First-principles data

| Compound | Symmetry | measured | Theory | Result |
|---|---|---|---|---|
| LuI3 | R-3 | density 5.68 g/cm³ | r²SCAN+D4 | density 5.52 g/cm³; energy above competing phases -344 meV/atom |
| NaNbF6 | P42nm | - | DFT-PBE | density 2.64 g/cm³; energy above competing phases 27 meV/atom; cohesive energy 5.00 eV/atom |